Simulation summary

compound & space group & case & functional & remark & energy relative to the P-4m2 order [meV/atom] \\
\hline
cubic AlGaAs$_2$ & F-43m, cubic & - & PW91 & doubtful: it includes the strain energy of another functional's geometry & -0.830 \\
tetragonal hafnium zirconate & I4$_1$md, tetragonal & - & GGA-PBE & doubtful: it includes the strain energy of another functional's geometry & -0.567 \\
GaAl3Sb4 & I-42m & - & MACE-MPA-0 (machine-learned potential) & - & -0.799 \\
tetragonal Cs$_2$Pb$_2$Cl$_3$Br$_3$ & P4mm, tetragonal & - & r²SCAN+rVV10+SOC & doubtful: it includes the strain energy of another functional's geometry & -0.583 \\
cubic Ga$_2$PAs & F-43m, cubic & - & LDA & - & 1.518 \\
orthorhombic RbYCdN$_2$ & P222, orthorhombic & - & LDA & doubtful: it includes the strain energy of another functional's geometry & 136.3 \\
rhombohedral HgCdTe$_2$ & R3m, rhombohedral & - & MACE-MPA-0 (machine-learned potential) & - & -1.242 \\
tetragonal TiSi$_3$O$_8$ & P-4m2, tetragonal & Pmm2 atomic arrangement & RPBE & - & 0.000 \\
tetragonal SnSi$_3$Ge$_4$ & I-42m, tetragonal & - & GGA-PBE & - & -6.119 \\
rhombohedral CdZnS$_2$ & R3m, rhombohedral & - & LDA & - & 13.44 \\
orthorhombic InGaSb$_2$ & Ima2, orthorhombic & - & HSE & doubtful: it includes the strain energy of another functional's geometry & 3.530 \\
HfZr3O8 & C2/c & - & HSE03 & doubtful: it includes the strain energy of another functional's geometry & -0.239 \\
AlGaPAs & Fmm2 & - & GGA-PBEsol & - & 0.596 \\
tetragonal Hf$_3$ZrO$_8$ & I-42m, tetragonal & - & HSE03 & doubtful: it includes the strain energy of another functional's geometry & 0.614 \\
cubic Al$_2$SbAs & F-43m, cubic & - & LDA & doubtful: it includes the strain energy of another functional's geometry & 6.653 \\
LaY3Al8 & I-42d & - & GGA-PBE & - & -1.221 \\
tetragonal Zr$_3$Ti$_3$In$_2$C$_2$ & P4mm, tetragonal & - & GGA-PBEsol & doubtful: it includes the strain energy of another functional's geometry & 5.755 \\
tetragonal Mn$_3$Co$_3$Ni$_2$N$_2$ & P4mm, tetragonal & - & optB88-vdW & doubtful: it includes the strain energy of another functional's geometry & 19.87 \\
Zn2SSe & F-43m & - & AM05 & - & 2.791 \\
MgZnO2 & F-43m & - & r²SCAN & doubtful: it includes the strain energy of another functional's geometry & 1.492 \\
cubic Al$_2$PAs & F-43m, cubic & - & HSE & doubtful: it includes the strain energy of another functional's geometry & 1.524 \\
AlInSb2 & F-43m & - & SevenNet-0 (machine-learned potential) & - & 3.591 \\
orthorhombic Cs$_2$Sn$_2$Cl$_3$Br$_3$ & Pmmm, orthorhombic & - & r²SCAN & doubtful: it includes the strain energy of another functional's geometry & -3.162 \\
GaAlN2 & R3m & - & GGA-PBEsol & doubtful: it includes the strain energy of another functional's geometry & 3.467 \\